Q: What does LAK on r²SCAN geometries give for an O atom (bonded to 1 In, 1 Ga and 2 Zn; 2.96 Å from the defect) at interstitial H (charge -1; as a hydroxyl; nearest metals Zn at 2.5 Å, In at 2.7 Å, Zn at 2.7 Å, Ga at 3.0 Å and Zn at 3.2 Å) in low-density a-InGaZnO4 model with ρ = 5.24 g·cm⁻³ (remark: such values missed their lab check; a learned potential made the glass; metals trap two of the electrons, and in HSE06 such forms are almost never as stable as charge +1; includes a lasting rearrangement of the glass)?
A: The ¹⁷O quadrupolar coupling constant C_Q is -2.78 MHz.